Calculated properties

Task: estimate the ωB97M-V//ωB97X-D3(BJ) result for gaseous InH(NH2) (name: amidohydridoindium).
Answer: In 5p share of the orbital emptied by vertical ionization 40 %, In 5s share of the orbital emptied by vertical ionization 30 %, H 1s share of the orbital emptied by vertical ionization 15 %, N 2p share of the orbital emptied by vertical ionization 6 %, share of the orbital emptied by vertical ionization that lies outside the free atoms' occupied shells 7 % and root-mean-square radius of the orbital emptied by vertical ionization 1.8 Å

Task: estimate the ωB97M-V//ωB97X-D3(BJ) result for gaseous In(NH3) (name: ammineindium).
Answer: In 5p share of the orbital emptied by vertical ionization 94 %, share of the orbital emptied by vertical ionization that lies outside the free atoms' occupied shells 6 % and root-mean-square radius of the orbital emptied by vertical ionization 2.2 Å

Q: What does ωB97M-V//ωB97X-D3(BJ) give for gaseous InMe(NEt2) (name: (diethylamido)(methyl)indium)?
A: The In 5p share of the orbital emptied by vertical ionization is 34 %, the In 5s share of the orbital emptied by vertical ionization is 31 %, the C 2p share of the orbital emptied by vertical ionization is 17 %, the N 2p share of the orbital emptied by vertical ionization is 5 %, the share of the orbital emptied by vertical ionization that lies outside the free atoms' occupied shells is 6 % and the root-mean-square radius of the orbital emptied by vertical ionization is 2.0 Å.

Task: estimate the ωB97M-V//ωB97X-D3(BJ) result for gaseous InH2(AsH3) (name: (arsine)dihydridoindium).
Answer: In 5p share of the orbital emptied by vertical ionization 54 %, In 5s share of the orbital emptied by vertical ionization 20 %, H 1s share of the orbital emptied by vertical ionization 16 %, share of the orbital emptied by vertical ionization that lies outside the free atoms' occupied shells 8 % and root-mean-square radius of the orbital emptied by vertical ionization 2.0 Å

Q: What does ωB97M-V//ωB97X-D3(BJ) give for gaseous InEt2 (name: diethylindium)?
A: The In 5p share of the orbital emptied by vertical ionization is 40 %, the In 5s share of the orbital emptied by vertical ionization is 23 %, the C 2p share of the orbital emptied by vertical ionization is 22 %, the H 1s share of the orbital emptied by vertical ionization is 4 %, the share of the orbital emptied by vertical ionization that lies outside the free atoms' occupied shells is 7 % and the root-mean-square radius of the orbital emptied by vertical ionization is 2.1 Å.